Within PET-OMat-S (machine-learned potential), TiAgGa2 (P4/mmm, tetragonal) is found to have an enthalpy of formation of -0.28 eV atom⁻¹.
Within r²SCAN+rVV10, rock-salt LiCl (Fm-3m) is found to have an enthalpy of formation of -2.12 eV atom⁻¹. In experiments on it, the formation enthalpy is -408.6 kJ/mol, or -2.117 eV/atom (298 K).
Within SevenNet-0+D3(BJ) (machine-learned potential), Sr2TiHfO6 (I4/m) is found to have an enthalpy of formation of -3.39 eV atom⁻¹.
GeSc2SeTe3 (R3m, rhombohedral) was studied in rev-vdW-DF2, where its enthalpy of formation equals -0.42 eV atom⁻¹.
AgCu2Sn (P4/mmm, tetragonal) was studied in PBE, where its enthalpy of formation equals 0.08 eV atom⁻¹.
Within PBE+U, LiFeZr2F11 (C2/m, monoclinic) is found to have an enthalpy of formation of -3.71 eV atom⁻¹.
Within WC, MgZnAl4O8 (F-43m, cubic) (remark: doubtful: it includes the strain energy of another functional's geometry) is found to have an enthalpy of formation of -2.93 eV atom⁻¹.
WMo2C3 (P-6m2, hexagonal) was studied in PBEsol (remark: doubtful: it includes the strain energy of another functional's geometry), where its enthalpy of formation equals -0.23 eV atom⁻¹.
YNbC2 (R-3m, rhombohedral) was studied in MACE-MPA-0 (machine-learned potential), where its enthalpy of formation equals -0.47 eV atom⁻¹.
WMoN2 (Cm) was studied in PBE, where its enthalpy of formation equals -0.32 eV atom⁻¹.
SrHfRu2Si2 (P4mm) was studied in LDA (remark: doubtful: it includes the strain energy of another functional's geometry), where its enthalpy of formation equals -0.51 eV atom⁻¹.
Within PBE, TmFeGe3 (Pm-3m) is found to have an enthalpy of formation of -0.28 eV atom⁻¹.
Within r²SCAN+D3(BJ)-ATM, Cd4Se3Te (P3m1, trigonal) is found to have an enthalpy of formation of -0.68 eV atom⁻¹.
Ga3B3N4As2 (P3m1, trigonal) was studied in optB88-vdW (remark: doubtful: it includes the strain energy of another functional's geometry), where its enthalpy of formation equals 0.11 eV atom⁻¹.
CoNiB2 (P4/mmm, tetragonal) was studied in AM05, where its enthalpy of formation equals -0.12 eV atom⁻¹.
BaScIr6Si4 (P6/mmm) was studied in PBEsol, where its enthalpy of formation equals -0.69 eV atom⁻¹.
Within MACE-MPA-0 (machine-learned potential), SrCd2As2 (P-3m1) is found to have an enthalpy of formation of -0.64 eV atom⁻¹.
Within PBE, VNbCN (R3m, rhombohedral) is found to have an enthalpy of formation of -0.78 eV atom⁻¹.
WMo (Cmmm) was studied in PBEsol, where its enthalpy of formation equals 0.00 eV atom⁻¹.
NiZnN2Cl2 (Amm2) was studied in r2SCAN (remark: doubtful: it includes the strain energy of another functional's geometry), where its enthalpy of formation equals 0.22 eV atom⁻¹.
TbInAs (P-6m2, hexagonal) was studied in PBEsol, where its enthalpy of formation equals -0.52 eV atom⁻¹.
Within MACE-MPA-0 (machine-learned potential), NbHf2MoC4 (Cmm2, orthorhombic) is found to have an enthalpy of formation of -0.19 eV atom⁻¹.
Within r2SCAN, WMoIrPt (Pmm2, orthorhombic) is found to have an enthalpy of formation of -0.32 eV atom⁻¹.
Within PBE, BaSc2SnO6 (R32, rhombohedral) is found to have an enthalpy of formation of -2.64 eV atom⁻¹.
MgZn3F8 (Immm) was studied in r2SCAN, where its enthalpy of formation equals -2.92 eV atom⁻¹.
Within SCAN, Li2BiAsSnS6 (P3, trigonal) (remark: doubtful: it includes the strain energy of another functional's geometry) is found to have an enthalpy of formation of -0.62 eV atom⁻¹.
Within PBEsol, SiGe (Pmm2, orthorhombic) (remark: doubtful: it includes the strain energy of another functional's geometry) is found to have an enthalpy of formation of 0.02 eV atom⁻¹.
Within PBEsol, Nb2TaCo3 (Cm) is found to have an enthalpy of formation of -0.04 eV atom⁻¹.
Within LDA, IrPdGeSi (Pm, monoclinic) is found to have an enthalpy of formation of -0.58 eV atom⁻¹.
Within PBE, Ta3Mo3C4Si2 (P-3m1, trigonal) is found to have an enthalpy of formation of -0.31 eV atom⁻¹.
Sc2InBN4 (Cmmm, orthorhombic) was studied in SevenNet-l3i5 (machine-learned potential), where its enthalpy of formation equals -0.48 eV atom⁻¹.
Within MACE-MPA-0 (machine-learned potential), TiFe3N (Pm-3m, cubic) is found to have an enthalpy of formation of -0.28 eV atom⁻¹.